Computed values

sinoite (disilicon dinitride oxide), P<sub>Si</sub>, M<sub>tot</sub> = 1 μ_B at q = -2, M<sub>tot</sub> = 0 μ_B at q = -3, metastable state at q = -2 by HISS + one-dimensional multiphonon theory with HSE06 coupling (remark: it has rearranged away from the named sites; one charge is never the lowest (negative U); other routes probably dominate; the repulsion is overstated; such values missed their lab check badly, and real capture can be far faster) => electron-capture cross section of the -2 charge state at 300 K, direct multiphonon process 4.9e-23 cm²